DFT results

* 4H-SiC, F–Cl defect pair (F(i)–Cl(C)), 4H host, -1 charge state, spin-1/2 center at the carbon h site, symmetry close to C1: DD-PBE0 on HSE06 geometries net spin on all the C atoms 0.30 electrons, net spin on all the Cl atoms 0.02 electrons, net spin on all the F atoms 0.00 electrons, net spin on all the Si atoms 0.68 electrons
* monoclinic Ga2O3, C–C defect pair (C(O)–C(O)), q = +1, S = 1/2, 3-fold and 3-fold coordinated O sites with mean Ga–O distances of 1.91 and 1.91 Å, approximate Ci symmetry: r2SCAN on HSE06 geometries net spin on all the C atoms 0.45 electrons, net spin on all the Ga atoms 0.33 electrons, net spin on all the O atoms 0.22 electrons
* ordered Hf0.5Zr0.5O2 in Pc, W–C defect pair (W(Hf)–C(O)), polar orthorhombic polymorph, (001) planes occupied alternately by hafnium and zirconium, net charge +1, electron spin 1/2, at the oxygen position averaging 2.11 Å from 2 Hf and 1 Zr, symmetry close to C1: DD-PBE0 on HSE06 geometries (remark: this charge is never the stable one) net spin on all the C atoms 0.52 electrons, net spin on all the Hf atoms 0.00 electrons, net spin on all the O atoms 0.29 electrons, net spin on all the W atoms 0.19 electrons, net spin on all the Zr atoms 0.00 electrons
* C in Fd-3m, S on C's site, charge +1, spin 1/2, about C3v symmetry: r2SCAN on HSE06 geometries net spin on all the C atoms 0.64 electrons, net spin on all the S atoms 0.36 electrons